[HSE06 + SOC] SrLa4ON4 (No. 87), conduction electrons: Seebeck coefficient at 300 K (doping 1e+18 per cm³) = -487 μV/K, Seebeck coefficient at 300 K (doping 1e+19 per cm³) = -292 μV/K, Seebeck coefficient at 300 K (doping 1e+20 per cm³) = -128 μV/K, Seebeck coefficient at 300 K (doping 1e+21 per cm³) = -33 μV/K
[HSE06 + SOC] Ba3InRhO6 (barium indium rhodium oxide) (No. 167), conduction electrons: Seebeck coefficient at 300 K (doping 1e+18 per cm³) = -390 μV/K, Seebeck coefficient at 300 K (doping 1e+19 per cm³) = -201 μV/K, Seebeck coefficient at 300 K (doping 1e+20 per cm³) = -67 μV/K
[r2SCAN + SOC] stannite Cu2ZnGeS4, hole-type charge carriers (remark: The undoped crystal's own electrons and holes change the coefficient by 10 μV/K or more up to 10¹⁹ per cm³ at 900 K, and the second set's often at heavier doping and lower temperature too. Those values hang on the gap, and on giving electrons and holes the same relaxation time. r2SCAN usually makes a gap too narrow. HSE06 gives these bands a gap of 1.64 eV): Seebeck coefficient at 300 K (doping 1e+18 per cm³) = 544 μV/K, Seebeck coefficient at 300 K (doping 1e+19 per cm³) = 349 μV/K, Seebeck coefficient at 300 K (doping 1e+20 per cm³) = 173 μV/K, Seebeck coefficient at 300 K (doping 1e+21 per cm³) = 68 μV/K
[r2SCAN + SOC] Mg4P6ON12 (No. 217), hole-type charge carriers: Seebeck coefficient at 300 K (doping 1e+18 per cm³) = 787 μV/K, Seebeck coefficient at 300 K (doping 1e+19 per cm³) = 589 μV/K, Seebeck coefficient at 300 K (doping 1e+20 per cm³) = 391 μV/K, Seebeck coefficient at 300 K (doping 1e+21 per cm³) = 196 μV/K
[r2SCAN + SOC] CsBi2Br7 (cesium bismuth bromide) (No. 2), hole-type charge carriers (remark: The holes are so heavy that they may hop rather than move in bands, which the calculation assumes): Seebeck coefficient at 300 K (doping 1e+18 per cm³) = 703 μV/K, Seebeck coefficient at 300 K (doping 1e+19 per cm³) = 504 μV/K, Seebeck coefficient at 300 K (doping 1e+20 per cm³) = 308 μV/K, Seebeck coefficient at 300 K (doping 1e+21 per cm³) = 122 μV/K
[HSE06 + SOC] Nb2SbO7F (No. 65), conduction electrons: Seebeck coefficient at 300 K (doping 1e+18 per cm³) = -363 μV/K, Seebeck coefficient at 300 K (doping 1e+19 per cm³) = -177 μV/K, Seebeck coefficient at 300 K (doping 1e+20 per cm³) = -73 μV/K, Seebeck coefficient at 300 K (doping 1e+21 per cm³) = -65 μV/K
[r2SCAN + SOC] BaSiF6 (No. 166), hole-type charge carriers: Seebeck coefficient at 300 K (doping 1e+18 per cm³) = 662 μV/K, Seebeck coefficient at 300 K (doping 1e+19 per cm³) = 464 μV/K, Seebeck coefficient at 300 K (doping 1e+20 per cm³) = 270 μV/K, Seebeck coefficient at 300 K (doping 1e+21 per cm³) = 102 μV/K
[HSE06 hybrid DFT] RbTbS2 (rubidium terbium sulfide) (No. 166), conduction electrons: Seebeck coefficient at 300 K (doping 1e+18 per cm³) = -527 μV/K, Seebeck coefficient at 300 K (doping 1e+19 per cm³) = -331 μV/K, Seebeck coefficient at 300 K (doping 1e+20 per cm³) = -149 μV/K, Seebeck coefficient at 300 K (doping 1e+21 per cm³) = -40 μV/K